Calculated properties

crystal	symmetry	case	method	remark	¹⁷⁷Hf isotropic hyperfine parameter a_iso [MHz]	axial part (A∥ − A_iso)/2 of the ¹⁷⁷Hf hyperfine tensor [MHz]
baddeleyite-type HfO2	-	W atom occupying a Hf lattice site next to a La atom occupying a Hf lattice site, charge -1, spin 1, about C1 symmetry, nucleus: Hf with 7 O at 2.04 to 2.24 Å, 3.49 Å from the atom with the most spin	r2SCAN on HSE06 geometries	hardly checked against measurements for such a metal; the isotropic part lacks core polarization	4.50	0.20
HfZrO4	Pc	Mn atom occupying a Hf lattice site, polar orthorhombic phase, Hf and Zr in alternate (001) planes, charge -1, spin 2, about C1 symmetry, nucleus: Hf with 7 O at 2.04 to 2.28 Å, 3.69 Å from the atom with the most spin, mean of 2 alike	HSE06	hardly checked against measurements for such a metal; the isotropic part lacks core polarization	0.61	0.12